{"compound": "bare Cu(111) slab", "system": "reaction Hf(OiPr)4 → C12H27HfO4* + H* (by C-H scission; Hf(OiPr)4 = tetraisopropoxohafnium) at a full inhibitor layer of butanethiol (bound by BuSH → C4H9S* + ½ H2; 6.1 per nm²), less one molecule per cell,, 1.48 nm² cell, gas at 10 Pa", "method": "transition-state theory on r2SCAN+rVV10", "remark": "not checked against measurements; an unconfirmed saddle; with estimated vibrations", "log10 of the prefactor of the reaction from the adsorbed state in s⁻¹ (250 °C)": 12.5, "log10 of the rate constant of the reaction from the adsorbed state in s⁻¹ (250 °C)": -5.3, "log10 of the reaction probability per collision (250 °C)": -17.5}
{"compound": "bare TiN(100)", "system": "reaction Mo(cht)(CO)3 → C10H7MoO3* + H* (by C-H scission, on the surface's metal atoms; Mo(cht)(CO)3 = tricarbonyl(cycloheptatriene)molybdenum) at a full inhibitor layer of pyridine (bound by pyridine → C5H4N* + ½ H2; 4.5 per nm²), less one molecule per cell,, 1.78 nm² cell, gas at 10 Pa", "method": "transition-state theory on r2SCAN+rVV10", "remark": "not checked against measurements; its electronic state is in doubt; with estimated vibrations", "log10 of the prefactor of the reaction from the adsorbed state in s⁻¹ (250 °C)": 10.8, "log10 of the rate constant of the reaction from the adsorbed state in s⁻¹ (250 °C)": -10.4}
{"compound": "amorphous HfO₂ with 6.7 OH per 100 Å² of surface", "system": "reaction [C6H6N]* + GaMe3 → Me* + [C6H6N]GaMe2 (GaMe3 = trimethylgallium) at a full inhibitor layer of aniline (bound by aniline + OH* → C6H6N* + H2O; 4.2 per nm²), less one molecule per cell,, 1.19 nm² cell, gas at 10 Pa", "method": "transition-state theory on r2SCAN+rVV10", "remark": "not checked against measurements; from a constrained structure, not a true saddle; one patch of a glass that a learned potential made; the products lie above the transition state; with estimated vibrations", "log10 of the prefactor of the reaction from the adsorbed state in s⁻¹ (250 °C)": 8.6, "log10 of the rate constant of the reaction from the adsorbed state in s⁻¹ (250 °C)": -2.5}
{"compound": "bare Ru(0001) slab", "system": "reaction Ru(tmm)(CO)3 → Ru(tmm)(CO)3* (between the inhibitors; Ru(tmm)(CO)3 = tricarbonyl(trimethylenemethane)ruthenium) at a full inhibitor layer of butylamine (bound by BuNH2 → C4H10N* + ½ H2; 2.5 per nm²), 1.57 nm² cell, gas at 10 Pa", "method": "transition-state theory on r2SCAN+rVV10", "remark": "not checked against measurements; from a constrained structure, not a true saddle; the inhibitors move aside, over an unknown barrier; the top may be a constrained point on the way into the layer; the top may be too high; with estimated vibrations", "log10 of the prefactor of the reaction from the adsorbed state in s⁻¹ (250 °C)": 12.8}